Calculations on Sb on Al's site in InAl3P4 in P-43m (an ordered alloy) with DFT (r2SCAN) yield a Q_Bader(Sb), q = +2 of 0.88 e, a Q_Bader(Sb), q = +1 of 0.82 e, a Q_Bader(Sb), q = 0 of 0.78 e and a Q_Bader(Sb), q = -1 of 0.50 e.